Formula  Symmetry  Functional  Reflectivity (450 nm) [%]  Reflectivity (550 nm) [%]  Reflectivity (633 nm) [%]  Reflectivity (650 nm) [%]
ScNbH4  No. 123  r2SCAN  44  45  45  46
Sc4ZnGeC2  No. 187  r2SCAN  45  52  53  53
Zr3Rh2IrZn3  No. 189  r2SCAN  55  50  46  47
SrPd2Bi2  No. 129  r²SCAN+rVV10  34  39  62  65
CaMgAu4  No. 191  r2SCAN  62  73  71  71
C8H4CuN4NiS4  No. 131  r²SCAN+rVV10  17  10  13  15
La2Rh5Cu5  No. 47  r2SCAN  56  61  64  65
LaNiCu4  No. 187  r2SCAN  49  60  63  63
MgTi3N  No. 221  r2SCAN  44  57  54  52
Sc2Sn3Bi  No. 141  r2SCAN  57  56  61  61
LaIr2GaP  No. 129  r2SCAN  42  43  47  46
La3NiZn3  Imm2  r2SCAN  59  59  60  61
Pd4Cu5Ag  P4/mmm  r2SCAN  56  62  64  64
Pd6Pt2Sb  Immm  r2SCAN  60  63  65  65
LaMgZn2Si2  No. 164  r2SCAN  54  51  54  54
HfB  No. 63  r2SCAN  34  45  48  47
CaCrAs2  No. 166  r2SCAN  40  39  36  35
SrBi2Sb  No. 123  r²SCAN+rVV10  73  76  79  79
Sc4NiIrCu2  No. 166  r2SCAN  38  43  44  45
Ni2Zn3Si  No. 227  r2SCAN  58  61  58  58
Y5Rh4Sn  No. 123  r2SCAN  41  45  52  54
V9Cu  Cmmm  r2SCAN  51  53  53  54
Ca3PdPt6B2  R-3m  r2SCAN  51  55  64  65
Y3Mg4Au4  No. 71  r2SCAN  62  65  63  64
Ba2Mg3AlSn4  P-4m2  r2SCAN  57  53  47  47
Li4Ag4Au  I4/mmm  r2SCAN  79  84  86  86
AgCuIn2Se4  I-42m  r²SCAN+rVV10  24  24  27  28
Y3Sc  No. 194  r2SCAN  57  53  54  53
PuSF  No. 129  r2SCAN  19  18  18  17
IrTe2  No. 5  r²SCAN+rVV10  50  47  47  47
BaCa2PdO5  No. 71  r2SCAN  21  15  19  21
MnFe6Ga  No. 187  r2SCAN  60  61  59  58